hexagonal KCr2SbO6 in P6322 | r2SCAN | calculated bandgap energy: 3.0 eV
MgMo2O7 in R-3 | r2SCAN | volumetric mass density: 2.87 g/cm³ | atomisation energy per atom: 5.59 eV per atom
YMnIn in P-62m | r2SCAN | site magnetic moment (max.): 4.26 μ_B | saturation magnetization: 0.26 T | absolute spin polarisation at the Fermi level: 27 % | E(lowest non-FM order) − E(FM): -148 meV per magnetic atom
tetragonal cesium cobalt phosphide CsCoP in P4/nmm | r2SCAN+rVV10 (remark: the magnetic order is undecided) | site magnetic moment (max.): 0.42 μ_B | saturation magnetization: 0.05 T | absolute spin polarisation at the Fermi level: 30 % | E(lowest non-FM order) − E(FM): 0.0 meV per magnetic atom
RbCd(NO2)3 in R3 | r2SCAN | heat of formation: -0.7 eV per atom
trigonal radium barium chloride RaBa2Cl6 in P-3m1 | r2SCAN+rVV10 | heat of formation: -3.0 eV per atom
hexagonal thallium nickel chloride TlNiCl3 in P63/mmc | r2SCAN+U+rVV10 | calculated lowest direct bandgap: 3.26 eV
monoclinic manganese chromium vanadium selenide MnCrVSe3 in Cc | r2SCAN | volume per atom: 19 Å3/atom
rhombohedral Ce-Pd-Zn compound Ce2Pd6Zn11 in R-3m | PBE | magnetic moment per atom: 0.1 Bohr magnetons per atom
tetragonal Ir-Au-Be compound IrAu3Be2 in P4/mmm | r2SCAN | volume per atom: 14 Å3/atom
tetragonal RuOF3 in P42/mnm | r2SCAN+rVV10 | volume per atom: 12 Å3/atom
monoclinic potassium silver sulfide K2Ag4S3 in C2/m | PBE | heat of formation: -0.5 eV per atom
RaBaSiS4 in Pnma | DD-RSH-CAM with spin-orbit coupling | calculated excess of the smallest direct bandgap over the fundamental bandgap at the DD-RSH-CAM level: 0.01 eV
monoclinic BiReO4(TeO3) in P21 | r2SCAN | calculated bandgap energy: 3.4 eV
orthorhombic ordered MnSe0.5S0.5 in Pmmn | r2SCAN+rVV10 | site magnetic moment (max.): 4.23 μ_B | saturation magnetization: 0.00 T | E(lowest non-FM order) − E(FM): -213 meV per magnetic atom
LuHfRh2 in Fm-3m | PBE | B0: 148 GPa
rhombohedral strontium nickel tantalum oxide Sr2NiTaO6 in R-3 | r2SCAN | magnetic moment per atom: 0.0 Bohr magnetons per atom
rhombohedral lanthanum yttrium oxide LaY3O6 in R3 | PBE | magnetic moment per atom: 0.0 Bohr magnetons per atom
rhombohedral Ca-Pd-Al compound Ca2Pd6Al11 in R-3m | r2SCAN | heat of formation: -0.7 eV per atom
rhombohedral lithium hexafluorotantalate in R-3 | r2SCAN+rVV10 | modulus of rigidity: 24 GPa | tensile modulus: 53 GPa
orthorhombic sodium copper tantalum selenide Na2CuTaSe4 in I222 | HSE06 | volume per atom: 32 Å3/atom
HfTaN3 in Pnma | r2SCAN | volume per atom: 10 Å3/atom
orthorhombic Ce-Co-Zn compound CeCoZn in Pnma | r2SCAN | heat of formation: -0.2 eV per atom
tetragonal rubidium manganese chloride Rb2MnCl5 in P4/mmm, transition: Néel | PBE force theorem, Monte Carlo | antiferromagnetic ordering temperature T_N (force theorem): 110 K